We ran r²SCAN on FeCo$_7$ in Fm$\bar{3}$m, no. 225 and found that its magnetic moment is 1.94 Bohr magnetons per atom.
When Mg$_2$ZnS$_3$ in Cc, no. 9 is calculated with r2SCAN+rVV10, the magnetic moment is 0.00 Bohr magnetons per atom.